Calculated properties

With r²SCAN+rVV10, we obtain for Hf(OMe)4 adsorbed on hydroxylated monoclinic HfO2(-111), with 2.3 terminal OH and 2.3 bridging OH per nm² (coverage 0.76 per nm², intact) (remark: a bond of the surface opens) a surface deformation energy of 2.57 eV, a ΔE_def of the adsorbate of 3.65 eV, an interaction energy between the deformed adsorbate and the deformed surface of -10.49 eV and a ΔE_c,nl on adsorption (nonlocal dispersion term) of -0.83 eV. Calculations on randomly placed Zr atoms on Al sites in Al3Zr (I4/mmm) (D023 structure, 5.8 per 100 lattice sites, or 8% of the Al sites) with PBEsol yield an RMS atomic displacement from lattice sites of 0.09 Å and a largest principal strain against the perfect crystal at equal volume (in any cell, uncertain by up to 2 points) of 1.1 %. With HSE06, we obtain for a vacancy of N in β-Si3N4 (P63/m) (in its lowest form at each charge) (remark: the supercell may bias an open shell's anisotropy; its two charges lie on unlike sites or axes; a charge isn't stable at this strain; not checked against measurements) a thermodynamic transition level ε(0/-1) relative to the valence band maximum under -2% biaxial strain in the (001) plane of 2.598 eV. With CCSD(T)//ωB97X-D3(BJ), we obtain for the gas-phase dissociative ionization e⁻ + GeHMeCl → GeHMe⁺ + Cl + 2 e⁻ (remark: not checked against measurements) a thermodynamic threshold (T = 0 K) of 11.50 eV. With B3LYP-D4/C-PCM, we obtain for the second transition state in the aqueous cleavage of the Al-O bond of [Al(OH)3-OSi(OH)3]⁻ (a cluster model of a silicate of Al) by HF (3 further explicit waters, etchant at 1 mol/L, a path on which the metal first binds the new group; at this point: 2 H transfers) an aluminum–oxygen separation along the bond to the leaving group of 1.966 Å and a modulus of the imaginary frequency ω_i of 191 cm^-1. Calculations on F(ads) on Ru(0001) with an existing SiF coverage of 7.9 nm⁻² (1.02 nm² cell) with optB88-vdW//rev-vdW-DF2 (remark: the same calculation in rev-vdW-DF2 missed its lab check on clean surfaces; the layer has a lower arrangement that the search missed; the search may have missed a lower arrangement of the layer) yield an energy of adsorption (negative = exothermic) of -4.09 eV and a weakening of adsorption relative to the clean surface (positive if weaker) of 0.17 eV. With optB88-vdW//rev-vdW-DF2, we obtain for the splitting of adsorbed TaNF3 into adsorbed TaNF2 and one fluorine adatom on the nitrogen-terminated (10-11) plane of epsilon-phase TaN (remark: the same calculation in rev-vdW-DF2 missed its lab check) an energy barrier for the surface reaction from the adsorbed initial state of 0.46 eV. Calculations on a Ga atom (bonded to 4 O; 3.14 Å from the defect) at interstitial H (charge -1; as a hydroxyl; nearest metals Zn at 2.6 Å, Zn at 2.6 Å, In at 2.7 Å, Ga at 2.8 Å and Ga at 3.1 Å) in InGaZnO4 in a low-density amorphous state at 4.75 g/cm³ with r²SCAN (remark: such values missed their lab check; a learned potential made the glass; metals trap two of the electrons, and in HSE06 such forms are almost never as stable as charge +1) yield a ⁷¹Ga QCC (C_Q) of -15.4 MHz and an electric field gradient asymmetry parameter of 0.78. Calculations on an O atom (bonded to 2 In and 1 Zn; 3.29 Å from the defect) at an O vacancy holding one H (charge +1; as H on metal; the missing O was bonded to 1 In, 1 Ga and 2 Zn; nearest metals Ga at 1.8 Å, Zn at 2.0 Å, In at 2.1 Å, Zn at 2.7 Å and Zn at 3.0 Å) in a-InGaZnO (In:Ga:Zn = 5:1:6) with HSE06 on r²SCAN geometries (remark: such values missed their lab check; a learned potential made the glass) yield an oxygen-17 quadrupolar coupling C_Q of 4.68 MHz. Calculations on an O atom (bonded to 3 In at 2.05 to 2.15 Å) in amorphous In2O3 (defect-free, quenched sample 1) with LAK on r²SCAN geometries (remark: such values missed their lab check; a learned potential made the glass) yield an oxygen-17 quadrupolar coupling C_Q of 4.75 MHz. Calculations on N on O's site next to N on O's site in wurtzite ZnO (P63mc) (charge -1, spin 1/2, about Cs symmetry, nucleus: Zn with 1 N at 1.96 Å and 3 O at 1.98 to 2.00 Å, 1.96 Å from the atom with the most spin) with r²SCAN on HSE06 geometries yield a ⁶⁷Zn quadrupolar coupling constant C_Q of -9.05 MHz and a Voronoi atomic spin population ρ of 0.036 electrons. With HSE06, we obtain for PtBaAs2 (No. 63) (r2SCAN structure, axes c < a < b) an average carrier speed at the Fermi level of 7.99 ×10⁵ m/s.